When Na2ZrSb2Se6 (space group C2/m) is calculated with r²SCAN+rVV10, the ΔE_hull is 10 meV/atom, the cohesive energy is 3.70 eV per atom, the mass density is 4.89 g cm⁻³ and the SOC-corrected formation energy is -0.958 eV per atom.
When Y3Zn3Ga2 (space group Cmcm) is calculated with r2SCAN, the R(450 nm) is 45 %, the R(550 nm) is 51 %, the R(633 nm) is 56 % and the R(650 nm) is 57 %.
When Sc6Ga2ON (space group Fm-3m) is calculated with r2SCAN, the shear elastic modulus is 86.1 GPa, the modulus of elasticity is 207 GPa, the Poisson's coefficient ν is 0.20, the mass density is 4.42 g cm⁻³, the bulk modulus B is 115 GPa and the universal elastic anisotropy index is 0.02.
When V2MnCo (space group P4/mmm) is calculated with r2SCAN, the incompressibility is 187 GPa.